Within HSE06 on r2SCAN+rVV10 geometries, wurtzite Al0.67Sc0.33N with Be on 4.17% of the cation sites and O on 4.17% of the anion sites (stress-free, one quasi-random Al30Sc16Be2N46O2 cell, lowest unconstrained path found for polarization reversal in 48 formula units) is found to have a calculated E_gap (at the transition state) of 4.2 eV.
the gas-phase reaction GaBr3(thf) → GaBr3 + THF (thf: tetrahydrofuran) was studied in ωB97M(2)//PBE0-D3(BJ) (remark: this method missed its lab check), where its bond dissociation enthalpy at 298 K equals 112.6 kJ mol⁻¹.
A random distribution of Cl on the C sublattice of cubic tantalum carbide (space group #225) (24% of C sites, equivalent to 12.0 per 100 total lattice sites) was studied in DFT-PBEsol (remark: the lattice partly rebuilt itself on relaxing; a cell changed shape, which a film might not allow; not fully relaxed), where its root-mean-square displacement of atoms from their ideal lattice positions equals 0.43 Å and its largest principal strain against the perfect crystal at equal volume (in any cell, uncertain by up to 2 points) equals 9.8 %.
Within r2SCAN+rVV10, a polar o-phase (Pca21) Hf0.5Zr0.5O2 (111) layer between two grounded Rh (111) contacts (6 cation planes thick, ordered alloy, fcc Rh strained to fit the film, abrupt single-domain model, polarization counted from cubic fluorite, polarized from bottom to top, with one O vacancy just under cation plane 2 from the bottom (by its place in the cubic fluorite), on a site that is fourfold in the bulk, one per 45 Å², neutral cell) (remark: not checked against measurements; the defect is spread over several sites) is found to have an uncorrected E_form per vacancy with μ set by O2 at 0 K of 4.97 eV, a defect-induced Bader electron gain of the bottom electrode's own atoms of 0.77 and a defect-to-top-electrode electron transfer (Bader, electrode atoms only) of 0.04.